## tetragonal CaGe2Pd2 (I4/mmm, no. 139)
r²SCAN results
average 700–1350 nm optical absorption per particle volume for a small spherical nanoparticle in water: 6.9 μm² per μm³
average 400–700 nm optical absorption per particle volume for a small spherical nanoparticle in water: 28.5 μm² per μm³

## LuYRh4 (F-43m)
r2SCAN+rVV10 results
average 700–1350 nm optical absorption per particle volume for a small spherical nanoparticle in water: 3.0 μm² per μm³
average 400–700 nm optical absorption per particle volume for a small spherical nanoparticle in water: 12.7 μm² per μm³

## YAl (Pm-3m)
r²SCAN results
average 700–1350 nm optical absorption per particle volume for a small spherical nanoparticle in water: 2.5 μm² per μm³
average 400–700 nm optical absorption per particle volume for a small spherical nanoparticle in water: 11.9 μm² per μm³